potassium lanthanum tetrafluoride (space group R-3m, rhombohedral), temperature: 300
functional: Boltzmann equation in PET-MAD, on a structure that the potential relaxed and DFT didn't
isotropic average of the lattice thermal conductivity κ_l at 300 K from MLP-based BTE calculations: 3.17 W/m-K
phonon thermal conductivity in the direction of highest conductivity at 300 K from Boltzmann transport calculations with an ML potential: 3.96 W/m-K
smallest eigenvalue of κ_lat (ML potential, phonon BTE, T = 300 K): 1.59 W/m-K
max/min LTC anisotropy at 300 K (MLIP-BTE): 2.50
average isotopically pure lattice thermal conductivity at 300 K (BTE, machine-learning potential): 3.17 W/m-K
average phonon linewidth as a percentage of frequency at 300 K from a BTE calculation with a machine learning potential (MLP): 4.6 %

CuPt2S4 (space group P2/m)
functional: HSE
calculated smallest valence-to-conduction band separation at the same k-point: 1.36 eV